DFT results

Ga4AlAs2Sb3 (Imm2) (-1% biaxial strain parallel to (100)) was studied in PBEsol, where its strain energy per atom equals 2.194 meV per atom and its mean in-plane stress σ_∥ (positive = tensile) equals -1.263 GPa.
RuIrNi3Al5 (P4mm) (+2% biaxial strain parallel to (001)) was studied in PET-OMAD-S (machine-learned potential), where its strain energy per atom equals 8.183 meV per atom and its mean in-plane stress σ_∥ (positive = tensile) equals 5.382 GPa.
Within PET-OMAD-S (machine-learned potential), SnPbMg2Se2Te2 (P3m1) (-3% biaxial strain in the (0001) plane) is found to have a strain energy per atom of 11.16 meV per atom and a mean in-plane stress σ_∥ (positive = tensile) of -1.976 GPa.
Within r2SCAN, GaAlSe2 (I4/mcm) (+1.5% biaxial strain in the (001) plane) is found to have a strain energy per atom of 1.704 meV per atom and a mean in-plane stress σ_∥ (positive = tensile) of 0.878 GPa.
K5PdAgO2 (P4/mmm) (+2% strain applied along the [001] axis) was studied in MACE-MPA-0 (machine-learned potential), where its strain energy per atom equals 1.606 meV per atom and its uniaxial stress (tension positive) equals 0.787 GPa.
Within MACE-MPA-0 (machine-learned potential), a two-dimensional crystal of FeCoPI (+2% in-plane biaxial strain) is found to have a strain energy per atom of 4.665 meV per atom and a mean in-plane 2D stress (positive = tensile) of 1.056 N/m.
Within r2SCAN, Ge3Si3N8 (R3) (+1.5% strain applied along the [0001] axis) is found to have a strain energy per atom of 3.307 meV per atom and a uniaxial stress (tension positive) of 6.824 GPa.
FeRu3Al12 (Amm2) (-2.25% biaxial strain in the (001) plane) was studied in SG4, where its strain energy per atom equals 13.04 meV per atom and its mean in-plane stress σ_∥ (positive = tensile) equals -5.706 GPa.
Within PET-OMAD-S (machine-learned potential), Sr3Sb2O8 (R-3m) (-2% biaxial strain parallel to (0001)) is found to have a strain energy per atom of 4.441 meV per atom and a mean in-plane stress σ_∥ (positive = tensile) of -2.360 GPa.
BaCaSr2Zn2Bi4 (Cm) (+1.5% biaxial strain parallel to (001)) was studied in r2SCAN, where its strain energy per atom equals 2.704 meV per atom and its mean in-plane stress σ_∥ (positive = tensile) equals 0.880 GPa.
LaLiCu2Ni2 (P-3m1) (-1% biaxial strain parallel to (10-10)) was studied in PET-MAD-S 1.6 (machine-learned potential), where its strain energy per atom equals 1.039 meV per atom and its mean in-plane stress σ_∥ (positive = tensile) equals -0.968 GPa.
Sr5CaCd4 (P4/mmm) (+1% biaxial strain parallel to (001)) was studied in SevenNet-0 (machine-learned potential), where its strain energy per atom equals 0.676 meV per atom and its mean in-plane stress σ_∥ (positive = tensile) equals 0.297 GPa.
tetragonal SrSnO3 (I4/mcm) (+3% biaxial strain in the (001) plane, other dimensions held) was studied in r2SCAN, where its strain energy per atom equals 23.96 meV per atom and its mean in-plane stress σ_∥ (positive = tensile) equals 9.317 GPa.
Within PBEsol, Ag3Cu5 (P2/m) (-1.5% biaxial strain parallel to (001)) is found to have a strain energy per atom of 2.076 meV per atom and a mean in-plane stress σ_∥ (positive = tensile) of -1.500 GPa.
RbLi3S2 (C2/m) (+2.25% (100) biaxial strain, out-of-plane dimension fixed) was studied in r2SCAN, where its strain energy per atom equals 3.163 meV per atom and its mean in-plane stress σ_∥ (positive = tensile) equals 1.327 GPa.
Y2Ni4AlSi3 (P-4m2) (-1.6% biaxial strain in the (001) plane) was studied in BEEF-vdW, where its strain energy per atom equals 4.331 meV per atom and its mean in-plane stress σ_∥ (positive = tensile) equals -2.739 GPa.
Within EAM (force field), σ-Ta2Al (+2.4% (001) biaxial strain, out-of-plane dimension fixed) is found to have a strain energy per atom of 21.92 meV per atom and a mean in-plane stress σ_∥ (positive = tensile) of 7.800 GPa.
Within r2SCAN, Zr2Mo3WO16 (P1) (-0.5% biaxial strain in the (001) plane) is found to have a strain energy per atom of 0.542 meV per atom and a mean in-plane stress σ_∥ (positive = tensile) of -1.022 GPa.
Within CHGNet 0.3.0 (machine-learned potential), NiVO4 (Imma) (+1.2% biaxial strain parallel to (001)) is found to have a strain energy per atom of 1.965 meV per atom and a mean in-plane stress σ_∥ (positive = tensile) of 2.315 GPa.
KTlAu2I4 (I222) (-3.6% biaxial strain in the (010) plane) was studied in r2SCAN, where its strain energy per atom equals 5.501 meV per atom and its mean in-plane stress σ_∥ (positive = tensile) equals -0.638 GPa.
Within PET-OMat-S (machine-learned potential), Ni3Au4 (I4/mmm) (-1.2% strain applied along the [100] axis) is found to have a strain energy per atom of 0.220 meV per atom and a uniaxial stress (tension positive) of -0.442 GPa.
Within PET-OMAD-S+D3(BJ) (machine-learned potential), Te2O3F2 (P-1) (+3.6% strain applied along the [100] axis) is found to have a strain energy per atom of 2.135 meV per atom and a uniaxial stress (tension positive) of 1.367 GPa.
Within PET-OMAD-S (machine-learned potential), TaZn7 (Fm-3m) (+3% uniaxial strain along [111], other dimensions held) is found to have a strain energy per atom of 6.960 meV per atom and a uniaxial stress (tension positive) of 4.885 GPa.
Within PBEsol, Hf3NbO8 (Cmmm) (-1% strain applied along the [001] axis) is found to have a strain energy per atom of 0.669 meV per atom and a uniaxial stress (tension positive) of -1.958 GPa.
calcium oxide (+2.4% uniaxial deformation along [110], cell otherwise fixed) was studied in r2SCAN, where its strain energy per atom equals 5.330 meV per atom and its uniaxial stress (tension positive) equals 5.048 GPa.
Within MACE-MPA-0 (machine-learned potential), Mn5Ga2Ge (I-4m2) (+2% (001) biaxial strain, out-of-plane dimension fixed) (remark: not the ground state) is found to have a strain energy per atom of 8.139 meV per atom and a mean in-plane stress σ_∥ (positive = tensile) of 4.762 GPa.
Within PET-OMat-S (machine-learned potential), Ba2CoAuN (P4/mmm) (+0.5% biaxial strain parallel to (001)) is found to have a strain energy per atom of 0.485 meV per atom and a mean in-plane stress σ_∥ (positive = tensile) of 0.638 GPa.
Pt3AgCu4 (Pmm2) (-3% uniaxial strain along [010]) was studied in EAM (force field), where its strain energy per atom equals 2.115 meV per atom and its uniaxial stress (tension positive) equals -1.548 GPa.
Within PET-MAD-S 1.6+D3(BJ) (machine-learned potential), Ga8Se5S3 (P3m1) (+1% biaxial strain parallel to (0001)) is found to have a strain energy per atom of 1.864 meV per atom and a mean in-plane stress σ_∥ (positive = tensile) of 1.258 GPa.
PbSnTe2 (P4/mmm) (-1.5% biaxial strain parallel to (001)) was studied in MS-PBEl, where its strain energy per atom equals 5.928 meV per atom and its mean in-plane stress σ_∥ (positive = tensile) equals -1.994 GPa.
Within r2SCAN+SOC, Ba2MgUO6 (Fm-3m) (+3% biaxial strain in the (111) plane) is found to have a strain energy per atom of 18.33 meV per atom and a mean in-plane stress σ_∥ (positive = tensile) of 6.393 GPa.
Within PBEsol, CdAl4As2P2S (Pm) (+1.5% biaxial strain parallel to (001)) is found to have a strain energy per atom of 4.558 meV per atom and a mean in-plane stress σ_∥ (positive = tensile) of 2.224 GPa.